Simulation summary

Within B3LYP-D4/C-PCM with 12 explicit outer waters, the aqueous [Ba(OH)₂(H₂O)₅] complex (capped trigonal prismatic, singlet) is found to have a mean Ba–O(hydroxido) bond length of 2.705 Å, a mean Ba–O(water) bond distance of 2.881 Å, a number of solute–H···OH₂ hydrogen bonds to the outer waters of 8 and a hydrogen-bond number NHB (donor: outer waters, acceptor: solute) of 6.

An ordered monolayer of the silanetriol C18H40O3Si (O-H* + R-Si(OH)3 → O-Si(OH)2R* + H2O, R = octadecyl) on 4H-SiC(0001), with one OH on each top Si atom was studied in BEEF-vdW on rev-vdW-DF2 geometries (remark: not checked against measurements; on the hexagonally stacked one of this polytype's two terraces; the silanes aren't cross-linked; a small difference, which magnifies errors), where its incremental reaction energy per added molecule (4.07 → 4.88 nm⁻², negative if exothermic) equals 3.2 eV.

Within PBE0-D3(BJ)//ωB97X-D3(BJ), the gas-phase dissociative electron attachment e⁻ + Sn(iPr)(NMe2)2 → Sn(NMe2)2⁻ + iPr (remark: not checked against measurements) is found to have a 0 K thermochemical limit for the reaction of 0.13 eV.

an O vacancy in amorphous InGaZnO4 (cooled at 270 K/ps) (168-atom sample no. 5, Fermi level at the conduction band minimum, against ½O2) was studied in HSE06 (relaxed in HSE06) (remark: a learned potential made the glass; not checked against measurements; corrected for the glass's own relaxation; a lower path may be missing), where its E_f + Em (lowest formation energy, long-range migration barrier), q = +2 equals 3.54 eV.

the reaction Sc(cyclo[CCHCHCHCH])CpCl* → ScCpCl* + cyclo[CCHCHCHCH]* on Al/Sc-terminated Al3Sc(111) was studied in r2SCAN+rVV10//rev-vdW-DF2 (remark: this method puts whole depositions too far uphill), where its reaction energy at infinite separation of the adsorbed species equals 0.19 eV.

The reaction MoCl5 → MoCl4* + Cl* at a full inhibitor layer of butanethiol (bound by BuSH → C4H9* + S* + ½ H2; 2.7 per nm²) on clean tungsten (110) surface (1.48 nm² cell, gas at 10 Pa) was studied in transition-state theory on r2SCAN+rVV10 (remark: not checked against measurements; the inhibitors move aside, over an unknown barrier; the product can fall back, so it assumes a further step that takes 1 s; with estimated vibrations), where its log10 of the net rate per site in s⁻¹ at 250 °C, ignoring competing reactions equals 0.8, its log10 of the net rate per site in s⁻¹ at 400 °C, ignoring competing reactions equals 0.8 and its log10 of the net rate per site in s⁻¹ at 550 °C, ignoring competing reactions equals 0.9.

SiH₃(ads) on F-precovered Mo(110) with an F areal density of 10.7 × 10^14 cm⁻² (1.12 nm² cell) was studied in rev-vdW-DF2 (remark: this method missed its lab check on clean surfaces; the layer rearranges into a higher form than its reference, and a lower one may exist; an adsorbed state may be short-lived; the layer has a lower arrangement that the search missed), where its formation energy relative to SiH₄(g) and H₂(g) equals -1.77 eV and its adsorption energy difference from the bare surface (positive if weaker) equals 0.34 eV.

Within r2SCAN-D4//ωB97X-D3(BJ), cleavage of the GeHFCl–H bond in gas-phase GeH₂FCl (remark: not checked against measurements) is found to have a dissociation energy at 0 K of 3.32 eV.

Within HSE, cadmium replacing bismuth in ferroelectric SBT (with the pure elements as reservoirs) (remark: not checked against measurements) is found to have a defect formation enthalpy with the Fermi energy at midgap of 1.03 eV, a q minimizing the formation energy E_f(q) at EF = Eg/2 above the VBM of -1 e and a formation energy at the VBM for charge state -1 of 2.92 eV.

wurtzite AlN with Ca on 25% of the cation sites and Ta on 12.5% of the cation sites (stress-free, one quasi-random Al30Ca12Ta6N48 cell) was studied in GGA-PBEsol (remark: the same calculation in r2SCAN+rVV10 missed its lab check), where its high-frequency dielectric constant perpendicular to the c axis equals 5.58 and its ion-clamped dielectric constant parallel to c equals 5.82.

the reaction CH3NH* → CH3* + NH* on Si-terminated tetragonal MoSi2(112) was studied in rev-vdW-DF2, where its C–N distance in the transition state, breaking bond equals 2.27 Å, its abs(ν_imag) at the TS, rigid slab equals 512 cm-1, its total net Bader charge of the adsorbed species in the TS geometry equals -1.24 e and its zero-point energy correction to the forward activation energy equals -0.15 eV.

Within rev-vdW-DF2//r2SCAN+rVV10, the reaction O-H* + SnMe(NMe2)3 → O-SnMe(NMe2)2* + HNMe2 (first ligand exchange) on hydroxylated β-Ga2O3(010), with 5.8 terminal OH and 5.8 bridging OH per nm² (1.37 nm² cell) (remark: r2SCAN+rVV10 missed its lab check on barriers; a barrierless path may exist) is found to have an activation energy from the adsorbed state of 0.44 eV, a ΔE‡ measured from the infinitely separated reactants of -0.68 eV, a reverse activation energy from the adsorbed products of 0.88 eV and a ΔE‡_overall, largest rise from any state to a subsequent one, desorption step included of 0.89 eV.